Calculated properties

4H-SiC (P63mc), point defect F(i), 4H polytype, charge +1, no free-carrier scattering, 1e20 defects/cm³, 300 K, relaxation-time approximation | r2SCAN + T-matrix and Boltzmann transport (remark: this method missed its lab check on dopants that give free carriers; the defect's scattering is probably a little low; rough, as an atom is too loosely held to be harmonic) | vibrational frequency below which modes carry 50% of the phonon heat flux 3.9 THz | Λph at 50% cumulative κph 950 nm